Calculated properties

MgSc$_{3}$Pt$_{2}$ in No. 26, scandium-site titanium (site 1 of 3), 1 out of 12; r²SCAN+SOC; near-Fermi-level density of states (DOS, window half-width ≈ 0.4 eV): 0.732 states/eV per atom
Pt$_{3}$Au$_{2}$, (0001) film, thickness ≈ 12 Å, indexed as {111} in the underlying cubic cell, Cu substituted for the outermost Pt; LDA; near-Fermi-level density of states (DOS, window half-width ≈ 0.2 eV): 0.364 states/eV per atom